First-principles data

Calculations on the band of the umbrella of CH3 bonded to N (2 modes per cell) at the reacting site before the step O-H* + (O)2Hf(C5H5)(NMe2)* → (O)3Hf(C5H5)* + HNMe2 (earlier: HfCp(NMe2)3 binds at O-H and loses NMe2 as HNMe2, then the grafted group loses NMe2 as HNMe2 to another O-H) on amorphous SiO2 with 4.1 OH per nm² (1.5 nm² cell) with rev-vdW-DF2 (remark: not checked against measurements; one small patch, and a learned potential made the glass) yield an infrared intensity I⊥ (per cell, field perpendicular to the surface plane) of 0.3 km/mol.